Computed values

With r2SCAN+rVV10 shifted to the HSE06 gap, we obtain for IrGd6Cl10 [P-1, triclinic] a principal refractive index at 589 nm (42° from b) of 2.17, a refractive index at 589 nm at 48° to the c axis of 2.24 and a 589 nm refractive index along an indicatrix axis inclined at 32° to a of 2.48.

With r2SCAN shifted to the HSE06 gap + SOC, we obtain for AuBa6P3 [P2_1/m, monoclinic] a refractive index at 589 nm at 3° to the c axis of 2.73, a refractive index along the b axis at 589 nm of 3.03 and a n (λ = 589 nm, E nearly ⊥ bc) of 3.32.